the rubidium nickel fluoride Rb₄NiF₆ (#167) was studied in r2SCAN+U, where its energy above hull equals 16 meV/atom and its density equals 4.14 g/cm³.
Within DFT (r2SCAN), LaCrO3 (Pnma) is found to have a mean spins with what they induce (Cr) of 2.93 μB.
C4H12AgNS5 (Cc) was studied in r2SCAN+rVV10, where its electrons per atom (filled shells, H 1s) equals 0.6, its band centre from the valence band top (filled shells, H 1s) equals -6.83 eV, its electrons per atom (filled shells, S 3p) equals 4.1 and its band centre from the valence band top (filled shells, S 3p) equals -3.55 eV.
Within DFT (r2SCAN), PdCu3Al2 (C2/m) is found to have a plasma frequency of 6.53 eV, a rms Fermi velocity of 8.37 ×10⁵ m/s, a resistivity times mean free path of 10.0 ×10⁻¹⁶ Ω m², a lowest plasma frequency of 5.73 eV, a highest plasma frequency of 7.13 eV and a resistivity times mean free path along best axis of 8.80 ×10⁻¹⁶ Ω m².